DFT results

| Compound | Case | Method | Remark | avg. NN bond length at the Be atom [Å] | Distance of Be from the ideal lattice position [Å] | avg. NN bond length of the replaced host atom (undoped) [Å] |
|---|---|---|---|---|---|---|
| Be-doped SiGe (F-43m, 3.7×10²⁰ cm⁻³, 1.56% of Si sites substituted) | long-range-ordered alloy, periodic impurities in the neutral charge state, lattice vectors from r2SCAN before doping, defect point group -43m | r²SCAN | not checked against measurements | 2.254 | 0.00 | 2.402 |